| crystal | system | method | remark | result |
|---|---|---|---|---|
| gaseous W(OH)2 | name: dihydroxotungsten | binary-encounter-Bethe (BEB) theory on G0W0 levels//ωB97X-D3(BJ) | not checked against measurements; a ground state's spin is unsure | electron-impact total ionization cross section (TICS) at 8 eV 0.339 Å²; electron-impact total ionization cross section (TICS) at 10 eV 1.39 Å²; electron-impact total ionization cross section (TICS) at 12 eV 2.33 Å²; electron-impact total ionization cross section (TICS) at 15 eV 3.78 Å²; electron-impact total ionization cross section (TICS) at 20 eV 5.95 Å²; electron-impact total ionization cross section (TICS) at 30 eV 8.62 Å² |
| gaseous TiCpH2 | name: (cyclopentadienyl)dihydridotitanium | binary-encounter-Bethe (BEB) theory on Hartree-Fock orbitals with an ωB97M-V threshold | not checked against measurements | electron-impact total ionization cross section (TICS) at 8 eV 0.0248 Å²; electron-impact total ionization cross section (TICS) at 10 eV 0.215 Å²; electron-impact total ionization cross section (TICS) at 12 eV 1.29 Å²; electron-impact total ionization cross section (TICS) at 15 eV 3.02 Å²; electron-impact total ionization cross section (TICS) at 20 eV 6.21 Å²; electron-impact total ionization cross section (TICS) at 30 eV 10.8 Å² |
| gaseous HfF2(OH) | name: difluoro(hydroxo)hafnium | binary-encounter-Bethe (BEB) theory on G0W0 levels//ωB97X-D3(BJ) | not checked against measurements | electron-impact total ionization cross section (TICS) at 8 eV 0.0660 Å²; electron-impact total ionization cross section (TICS) at 10 eV 0.383 Å²; electron-impact total ionization cross section (TICS) at 12 eV 0.660 Å²; electron-impact total ionization cross section (TICS) at 15 eV 1.23 Å²; electron-impact total ionization cross section (TICS) at 20 eV 2.91 Å²; electron-impact total ionization cross section (TICS) at 30 eV 5.36 Å² |
| gaseous SiEt(NMe2)3 | name: tris(dimethylamino)(ethyl)silane | binary-encounter-Bethe (BEB) theory on G0W0 levels//ωB97X-D3(BJ) | not checked against measurements | electron-impact total ionization cross section (TICS) at 8 eV 0.0173 Å²; electron-impact total ionization cross section (TICS) at 10 eV 0.848 Å²; electron-impact total ionization cross section (TICS) at 12 eV 1.99 Å²; electron-impact total ionization cross section (TICS) at 15 eV 5.32 Å²; electron-impact total ionization cross section (TICS) at 20 eV 13.3 Å²; electron-impact total ionization cross section (TICS) at 30 eV 24.8 Å² |
| gaseous ZrCp(NMe2) | name: (cyclopentadienyl)(dimethylamido)zirconium | binary-encounter-Bethe (BEB) theory on G0W0 levels//ωB97X-D3(BJ) | not checked against measurements | electron-impact total ionization cross section (TICS) at 8 eV 1.27 Å²; electron-impact total ionization cross section (TICS) at 10 eV 2.97 Å²; electron-impact total ionization cross section (TICS) at 12 eV 4.87 Å²; electron-impact total ionization cross section (TICS) at 15 eV 8.06 Å²; electron-impact total ionization cross section (TICS) at 20 eV 13.8 Å²; electron-impact total ionization cross section (TICS) at 30 eV 21.5 Å² |
| gaseous Fe(CO)3(CNMe) | name: tricarbonyl(methyl isocyanide)iron | binary-encounter-Bethe (BEB) theory on G0W0 levels//ωB97X-D3(BJ) | not checked against measurements; a ground state's spin is unsure | electron-impact total ionization cross section (TICS) at 8 eV 0.207 Å²; electron-impact total ionization cross section (TICS) at 10 eV 0.885 Å²; electron-impact total ionization cross section (TICS) at 12 eV 1.53 Å²; electron-impact total ionization cross section (TICS) at 15 eV 2.66 Å²; electron-impact total ionization cross section (TICS) at 20 eV 6.37 Å²; electron-impact total ionization cross section (TICS) at 30 eV 12.5 Å² |
| gaseous CoH(chd) | name: (1,3-cyclohexadiene)hydridocobalt | binary-encounter-Bethe (BEB) theory on Hartree-Fock orbitals with an ωB97M-V threshold | not checked against measurements | electron-impact total ionization cross section (TICS) at 8 eV 0.0537 Å²; electron-impact total ionization cross section (TICS) at 10 eV 0.515 Å² |
| gaseous Co(MeCp)(C4H6) | name: (butadiene)(methylcyclopentadienyl)cobalt | binary-encounter-Bethe (BEB) theory on Hartree-Fock orbitals with an ωB97M-V threshold | not checked against measurements; its ionization threshold is unsure | electron-impact total ionization cross section (TICS) at 8 eV 0.169 Å²; electron-impact total ionization cross section (TICS) at 10 eV 0.911 Å²; electron-impact total ionization cross section (TICS) at 12 eV 2.12 Å²; electron-impact total ionization cross section (TICS) at 15 eV 4.20 Å²; electron-impact total ionization cross section (TICS) at 20 eV 8.79 Å²; electron-impact total ionization cross section (TICS) at 30 eV 16.2 Å² |
| gaseous YBr2 | name: yttrium dibromide | binary-encounter-Bethe (BEB) theory on G0W0 levels//ωB97X-D3(BJ) | not checked against measurements | electron-impact total ionization cross section (TICS) at 8 eV 0.328 Å²; electron-impact total ionization cross section (TICS) at 10 eV 0.823 Å²; electron-impact total ionization cross section (TICS) at 12 eV 2.04 Å²; electron-impact total ionization cross section (TICS) at 15 eV 4.91 Å²; electron-impact total ionization cross section (TICS) at 20 eV 8.39 Å²; electron-impact total ionization cross section (TICS) at 30 eV 12.0 Å² |
| gaseous InMe(NH3) | name: ammine(methyl)indium | binary-encounter-Bethe (BEB) theory on G0W0 levels//ωB97X-D3(BJ) | not checked against measurements | electron-impact total ionization cross section (TICS) at 8 eV 0.471 Å²; electron-impact total ionization cross section (TICS) at 10 eV 1.24 Å²; electron-impact total ionization cross section (TICS) at 12 eV 2.06 Å²; electron-impact total ionization cross section (TICS) at 15 eV 3.62 Å²; electron-impact total ionization cross section (TICS) at 20 eV 5.98 Å²; electron-impact total ionization cross section (TICS) at 30 eV 9.27 Å² |
| gaseous Hf(NMe2)2 | name: bis(dimethylamido)hafnium | binary-encounter-Bethe (BEB) theory on G0W0 levels//ωB97X-D3(BJ) | not checked against measurements | electron-impact total ionization cross section (TICS) at 8 eV 1.40 Å²; electron-impact total ionization cross section (TICS) at 10 eV 2.98 Å²; electron-impact total ionization cross section (TICS) at 12 eV 4.58 Å²; electron-impact total ionization cross section (TICS) at 15 eV 7.14 Å²; electron-impact total ionization cross section (TICS) at 20 eV 12.1 Å²; electron-impact total ionization cross section (TICS) at 30 eV 18.6 Å² |
| gaseous HfCp(NH2)2 | name: diamido(cyclopentadienyl)hafnium | binary-encounter-Bethe (BEB) theory on G0W0 levels//ωB97X-D3(BJ) | not checked against measurements | electron-impact total ionization cross section (TICS) at 8 eV 0.691 Å²; electron-impact total ionization cross section (TICS) at 10 eV 1.73 Å²; electron-impact total ionization cross section (TICS) at 12 eV 3.38 Å²; electron-impact total ionization cross section (TICS) at 15 eV 6.28 Å²; electron-impact total ionization cross section (TICS) at 20 eV 11.3 Å²; electron-impact total ionization cross section (TICS) at 30 eV 18.0 Å² |
| gaseous Ir(PF3)4 | name: tetrakis(trifluorophosphine)iridium | binary-encounter-Bethe (BEB) theory on G0W0 levels//ωB97X-D3(BJ) | not checked against measurements | electron-impact total ionization cross section (TICS) at 8 eV 0.00957 Å²; electron-impact total ionization cross section (TICS) at 10 eV 0.273 Å²; electron-impact total ionization cross section (TICS) at 12 eV 1.07 Å²; electron-impact total ionization cross section (TICS) at 15 eV 2.48 Å²; electron-impact total ionization cross section (TICS) at 20 eV 6.25 Å²; electron-impact total ionization cross section (TICS) at 30 eV 15.1 Å² |
| gaseous Ge(dmamp) | name: (1-dimethylamino-2-methyl-2-propoxo)germanium | binary-encounter-Bethe (BEB) theory on G0W0 levels//ωB97X-D3(BJ) | not checked against measurements | electron-impact total ionization cross section (TICS) at 8 eV 0.963 Å²; electron-impact total ionization cross section (TICS) at 10 eV 1.75 Å²; electron-impact total ionization cross section (TICS) at 12 eV 2.89 Å²; electron-impact total ionization cross section (TICS) at 15 eV 5.31 Å²; electron-impact total ionization cross section (TICS) at 20 eV 10.7 Å²; electron-impact total ionization cross section (TICS) at 30 eV 18.5 Å² |
| gaseous BMe(PH3) | name: methyl(phosphine)boron | binary-encounter-Bethe (BEB) theory on G0W0 levels//ωB97X-D3(BJ) | not checked against measurements; a ground state's spin is unsure | electron-impact total ionization cross section (TICS) at 8 eV 0.358 Å²; electron-impact total ionization cross section (TICS) at 10 eV 1.12 Å²; electron-impact total ionization cross section (TICS) at 12 eV 1.75 Å²; electron-impact total ionization cross section (TICS) at 15 eV 2.94 Å²; electron-impact total ionization cross section (TICS) at 20 eV 5.60 Å²; electron-impact total ionization cross section (TICS) at 30 eV 8.97 Å² |
| gaseous ZrCl(NMe2) | name: chloro(dimethylamido)zirconium | binary-encounter-Bethe (BEB) theory on G0W0 levels//ωB97X-D3(BJ) | not checked against measurements; a ground state's spin is unsure | electron-impact total ionization cross section (TICS) at 8 eV 0.568 Å²; electron-impact total ionization cross section (TICS) at 10 eV 1.48 Å²; electron-impact total ionization cross section (TICS) at 12 eV 2.64 Å²; electron-impact total ionization cross section (TICS) at 15 eV 5.06 Å²; electron-impact total ionization cross section (TICS) at 20 eV 8.99 Å²; electron-impact total ionization cross section (TICS) at 30 eV 14.0 Å² |